Computed values

formula & symmetry & theory & remark & result \\
\hline
NpCs$_2$I$_6$ & Fm-3m, No. 225 & MACE-MPA-0+D3(BJ) (machine-learned potential) & - & polycrystalline longitudinal elastic wave velocity v$_l$ 2.004 km/s; S-wave velocity of the polycrystalline material 1.132 km/s; θ$_D$ from elastic constants 105.1 K \\
In$_2$ZnY & P4/nmm, No. 129 & PET-OMAD-S (machine-learned potential) & without LO-TO splitting & maximum zone-center phonon frequency (no LO-TO splitting) 185 cm-1 \\
Ni$_5$Mn & Cmmm, No. 65 & MACE-MPA-0 (machine-learned potential) & - & Hill shear modulus 91.12 GPa; polycrystalline Young's modulus (Hill) 234.6 GPa; Hill-averaged Poisson ratio 0.287; polycrystalline longitudinal elastic wave velocity v$_l$ 5.969 km/s; S-wave velocity of the polycrystalline material 3.262 km/s; θ$_D$ from elastic constants 483.2 K \\
PtRh$_2$Sc$_3$ & P4/mmm, No. 123 & v2-sregTM & doubtful: the k-mesh, or the interpolation on it, may be too coarse & average DOS within approximately ±0.2 eV of the Fermi level 0.461 states/eV per atom \\